Computed values

[r²SCAN] AgCa4O5 (I4/m) (remark: has imaginary modes): softest phonon mode frequency (negative if unstable) = -237 1/cm
[r2SCAN+U] Mo2FeRbO8 (P-3m1) (remark: has imaginary modes): softest phonon mode frequency (negative if unstable) = -29 1/cm, ω_max = 990 1/cm
[r²SCAN] Ruddlesden-Popper ZrSr2O4 (remark: has imaginary modes): softest phonon mode frequency (negative if unstable) = -126 1/cm, ω_max = 848 1/cm, highest longitudinal-optic mode frequency at the Brillouin zone centre = 738 1/cm
[r²SCAN] BaAgRhF6 (P312) (remark: has imaginary modes): softest phonon mode frequency (negative if unstable) = -44 1/cm, ω_max = 549 1/cm, highest longitudinal-optic mode frequency at the Brillouin zone centre = 549 1/cm